DFT results

## WSi (P213), (111) surface
DFT-r2SCAN results
surface energy γ: 2.50 J/m²